Task: estimate the phonons at Γ and the response to a field (r2SCAN+rVV10) result for HfI2 (space group P63/mmc) (temperature: 600, bands: hse06, carriers: holes, doping: 19).
Answer: low-frequency dielectric constant used as input to AMSET 11.1 and effective POP energy 22 meV

Q: What does phonons at Γ and the response to a field (r2SCAN+rVV10) give for gamma-indium(III) selenide (space group P6₁)?
A: The low-frequency dielectric constant used as input to AMSET is 12.7 and the effective POP energy is 23 meV.

Q: What does phonons at Γ and the response to a field (r2SCAN) give for Y4C3 (space group I-43d) (temperature: 600, bands: hse06, carriers: holes, doping: 19)?
A: The low-frequency dielectric constant used as input to AMSET is 81.5 and the effective POP energy is 38 meV.

Q: What does phonons at Γ and the response to a field (r2SCAN+rVV10) give for monoclinic Cd₄SbP₃ (space group Pc) (temperature: 600, bands: hse06, carriers: holes, doping: 19)?
A: The low-frequency dielectric constant used as input to AMSET is 25.6 and the effective POP energy is 14 meV.

Task: estimate the phonons at Γ and the response to a field (r2SCAN+rVV10) result for rhombohedral As₂Te₂Se (space group R3̄m) (temperature: 600, bands: hse06, carriers: electrons, doping: 19).
Answer: low-frequency dielectric constant used as input to AMSET 218.8 and effective POP energy 22 meV

Q: What does phonons at Γ and the response to a field (r2SCAN+rVV10) give for trigonal bismuth cadmium iodide (BiCdI₂) (space group P3̄m1) (temperature: 600, bands: hse06, carriers: electrons, doping: 19)?
A: The low-frequency dielectric constant used as input to AMSET is 12.1 and the effective POP energy is 14 meV.

Task: estimate the phonons at Γ and the response to a field (r2SCAN) result for orthorhombic Be₂AsN₃ (space group Imm2) (temperature: 300, bands: hse06, carriers: holes, doping: 19).
Answer: low-frequency dielectric constant used as input to AMSET 9.0 and effective POP energy 104 meV

Q: What does phonons at Γ and the response to a field (r2SCAN) give for triclinic Zn₁₁SiSb₁₀ (space group P1) (temperature: 600, bands: hse06, carriers: holes, doping: 19)?
A: The low-frequency dielectric constant used as input to AMSET is 32.6 and the effective POP energy is 14 meV.